Computed values

According to GGA-PBEsol, Fe2Co3Ni3 (P4mm) ((110) biaxial strain, ε = +4.5%) has an average DOS within approximately ±0.2 eV of the Fermi level of 0.920 states/eV per atom, a DOS spin polarization near E_F of -64.80 %, a largest on-site spin moment of 2.759 μ_B, an E(ε) − E(0) of 51.95 meV/atom and a mean in-plane normal stress in the tension-positive convention of 16.49 GPa.
According to PBE+D3(BJ), ordered Cs0.5Rb0.5I (P4/mmm) has a cell volume per atom of 45.6 Å3/atom.
At the MACE-MPA-0 (machine-learned potential) level, ScVB4 (Pmmm) (remark: without LO-TO splitting) shows a top zone-centre optical mode of 911 1/cm.
At the GGA-PBEsol level, ordered Hf0.5Ti0.5B (Pmc2_1) ((001) biaxial strain, ε = -4.5%) shows a cell volume per atom of 10.9 Å3/atom.
At the GGA-PBE level, cubic perovskite CaHfO3 (Pm-3m) (at 8 GPa) shows a cell volume per atom of 13.4 Å3/atom.
At the SCAN level, cubic perovskite PbHfO3 (remark: doubtful) shows a directional harmonic mean hole mass ⟨1/m_h*⟩⁻¹ of 0.483 m0.
According to GGA-PBEsol, PbSi2C2Sn (Imm2) has a cell volume per atom of 18.0 Å3/atom.
According to PBEsol+D3(BJ), MgGeO3 (R32) (remark: doubtful) has a directional harmonic mean hole mass ⟨1/m_h*⟩⁻¹ of 2.516 m0.
According to r2SCAN+rVV10, Fe7Ni (P-6m2) has an average DOS within approximately ±0.2 eV of the Fermi level of 0.971 states/eV per atom, a DOS spin polarization near E_F of -73.78 % and a largest on-site spin moment of 2.622 μ_B.
At the PET-OMAD-S (machine-learned potential) level, HfTaCN (P3m1) (P3m1 order with 62% unlike pairs) shows a cell volume per atom of 11.6 Å3/atom.
According to GGA-PBE, TiN (Fm-3m) (lattice parameters set to ZrN values) has an average DOS within approximately ±0.2 eV of the Fermi level of 0.585 states/eV per atom and a ⟨v_F⟩ of 5.471 10⁵ m/s.
At the GGA-PBEsol level, ordered CdS0.2Te0.8 (R3m) (-0.8% uniaxial strain parallel to [11-20]) shows an a-axis length of 4.502 Å, a c of 55.23 Å, a mass per unit volume of 5.708 g/cc, a mean nearest-neighbour distance of 2.720 Å, a d_min(Te–first shell) of 2.782 Å and a longest Te bond length in the first coordination shell of 2.814 Å.